Calculated properties

At the SCAN level, tetragonal TaSi2C3 in I-4m2 shows a density of states within about 0.2 eV of the Fermi level of 0.362 states/eV per atom.

According to PBEsol+SOC, tetragonal Gd2BiO2 in I4/mmm (uniaxial ε_[001] = +1%, ε⊥ = 0) has a density of states within about 0.2 eV of the Fermi level of 0.155 states/eV per atom, a largest spin moment on one atom of 6.724 μB and a largest orbital moment on one atom, in size of 0.034 μB.